First-principles data

amorphous In-Ga oxide (In:Ga = 3:1), O atom (neighbours In at 2.08 Å (which has 4 O), In at 2.09 Å (5 O), In at 2.63 Å (6 O); 3.28 Å from the defect) at an O vacancy (charge 0; the missing O was bonded to 3 In and 1 Ga; nearest metals In at 1.9 Å, In at 2.2 Å, In at 2.5 Å, Ga at 3.1 Å and Ga at 3.5 Å), 1 eV broadening, energy scale calibrated to ZnO's measured peak | r2SCAN with half a core hole (remark: such values missed their lab check; a learned potential made the glass; it may ionize in a larger cell; includes a lasting rearrangement of the glass) | onset of the O K-edge absorption (where the cross-section reaches 0.25 Mb) 529.41 eV | centroid of the O K-edge absorption (over 528 to 548 eV) 537.75 eV | peak energy of the O K-edge absorption (1st of 2 peaks) 532.8 eV | peak energy of the O K-edge absorption (2nd of 2 peaks) 537.5 eV